DFT results

Q: What does DFT-r2SCAN give for Ti2CrH2 (I4/mmm)?
A: The formation energy per atom is -0.21 eV/atom.

Q: What does PET-OMAD-S (machine-learned potential) give for BiRbTe2 (R-3m, No. 166)?
A: The formation energy per atom is -0.59 eV/atom.